Calculated properties

Hg2LiNaCl6 (#26) by r2SCAN+rVV10 → ΔEf -1.32 eV/atom
CdNa2SbS4 (#3) by r2SCAN → cell volume per atom 23.6 Å3/atom
Zn2TlLiS4 (#82), start: r²SCAN by GW (G₀W₀@r2SCAN) → calculated bandgap energy 2.54 eV
PdFeRbF6 (#216) by r2SCAN+U → cell volume per atom 15.4 Å3/atom
BaGa2Te4 (Cccm) by HSE06 → calculated smallest direct gap 1.41 eV
V2Rb7Cl11 (#12) by r2SCAN+rVV10 → largest atom-resolved magnetic moment 2.30 Bohr magnetons, magnetization 0.00 T, magnetic energy difference ΔE = E_other − EFM (lowest-energy other order) -251 meV per magnetic atom
Sr3EuS4 (Pm-3m) by PBE → largest atom-resolved magnetic moment 6.78 Bohr magnetons, magnetization 0.37 T, absolute value of the spin polarization at EF 93 %, magnetic energy difference ΔE = E_other − EFM (lowest-energy other order) 5 meV per magnetic atom
Be5Cu2Pd2Fe (#123) by r2SCAN → bulk modulus B0 163 GPa
CoTiH3 (#63) by PBEsol → ΔEf -0.41 eV/atom
Pt2HgCs2Se4 (#69) by r2SCAN → cell volume per atom 31.8 Å3/atom
Ti2Te2S (#166) by r2SCAN+rVV10 → ΔEf -1.14 eV/atom
Cu2ZnSiSe4 (Pmn21) by r2SCAN → crystal density 5.27 g/cm3, formation energy ΔEcp relative to the most competing phases 3 meV per atom, atomization energy per atom 3.49 eV/atom; vs experiment: density = 5.25 g/cm³ (orthorhombic, calculated from lattice parameters)
CrNiO4 (#63) by r2SCAN+U → shear modulus G 54 GPa, Young's modulus of elasticity 133 GPa
Ni2Co7Y3 (#160) by r2SCAN → crystal density 7.61 g/cm3, atomization energy per atom 4.69 eV/atom, N(EF) 0.867 per eV per atom
HfO2 (P21212) by HSE06 → calculated bandgap energy 5.77 eV; vs experiment: HfO2 (phase not stated): band gap = 5.8 eV (approximate)
Ta2AsTe2 (R3m) by r2SCAN → crystal density 9.58 g/cm3, formation energy ΔEcp relative to the most competing phases 30 meV per atom, atomization energy per atom 5.14 eV/atom, N(EF) 0.50 per eV per atom
FeLiSe2 (#122) by HSE06 → bandgap calculated with the HSE06 hybrid functional 2.18 eV
NiSrSi2O6 (#87) by r2SCAN+U → ΔEf -2.76 eV/atom
Hg2CmF7 (#39) by r2SCAN → bulk modulus B0 87 GPa
BiNiGd (#216) by r2SCAN → calculated smallest direct gap 0.83 eV
Co3GeO6 (R3) by r2SCAN → net spin moment 0.00 μ_B/atom
MnGeTe3 (#148) by r2SCAN+rVV10 → crystal density 5.97 g/cm3, formation energy ΔEcp relative to the most competing phases 7 meV per atom, atomization energy per atom 3.27 eV/atom, N(EF) 0.36 per eV per atom
Ba4Mn2Fe2O9 (P2) by r2SCAN → ΔEf -2.33 eV/atom
PdCaF6 (#148) by r2SCAN+rVV10 → net spin moment 0.00 μ_B/atom